Q: What does vdW-DF3-opt1 give for a neutral missing zirconium atom (site 1 of 3) in zirconium sulfide Zr₂S₃ (R-3) (supercell size: 40 atoms)?
A: The density of electronic states g(E) within roughly 0.4 eV on either side of the Fermi level is 0.443 states/eV per atom.

Q: What does r2SCAN give for a neutral phosphorus-on-zinc antisite in barium zinc phosphide BaZn₃P₃ (Pm-3n) (supercell size: 28 atoms)?
A: The density of electronic states g(E) within roughly 0.4 eV on either side of the Fermi level is 0.118 states/eV per atom.

Q: What does optPBE-vdW give for ordered W₀.₀₆₂₅Mo₀.₉₃₇₅ (Cmmm)?
A: The density of electronic states g(E) within roughly 0.4 eV on either side of the Fermi level is 0.673 states/eV per atom.

Task: estimate the r2SCAN result for the Sc-Pt-Ga compound Sc₃Pt₂Ga (Immm).
Answer: density of electronic states g(E) within roughly 0.4 eV on either side of the Fermi level 0.520 states/eV per atom